First-principles data

[DFT (PBEsol)] Se (selenium) (Pmma, No. 51), (010) plane strained biaxially by +1.5%, remaining dimensions unchanged: density of states within about 0.2 eV of the Fermi level = 0.523 states/eV per atom, mean in-plane stress, positive in tension = 1.579 GPa
[DFT (PBEsol)] Ta2NaKS6 (P4/mmm, No. 123), P = 4 GPa: change in volume = -3.989 %